Calculated properties

* amorphous HfO2 with 6.7 OH per nm², HfCl4 adsorbed on a full inhibitor layer of CF3COOH (bound by CF3COOH + OH* → C2O2F3* + H2O; 4.2 per nm²), less one molecule per cell,, 1.19 nm² cell: r²SCAN+rVV10 (remark: one patch of a glass that a learned potential made) shortest distance from the molecule's Hf to an inhibitor's F 2.64 Å, closest Hf···O contact, Hf of the molecule to O of the surface 2.58 Å, shortest distance from the molecule's Hf to an inhibitor's O 2.39 Å, Δz of the precursor's Hf from the undisturbed layer's top heavy atom, positive above it -0.8 Å, net Bader charge on the adsorbed molecule 0.05 e